DFT results

With PBE, we obtain for the (001) surface of PdSb2 in Pa-3 (9.7 Å film) (remark: doubtful: it includes the strain energy of another functional's geometry) a surface energy of 0.54 J/m^2.

With PBEsol, we obtain for the (110) surface of CoCuAl in F-43m (3.9 Å film) a surface energy of 1.42 J/m^2.

Calculations on the (11-20) surface of alpha-LiGaO2 in R-3m (8.7 Å film) with optB88-vdW (remark: doubtful: it includes the strain energy of another functional's geometry) yield a surface energy of 1.82 J/m^2.

With PET-OMat-S (machine-learned potential), we obtain for a (010) slab of PdPt5Ge3 in Amm2 (thickness t = 11.8 Å) a surface energy of 1.16 J/m^2.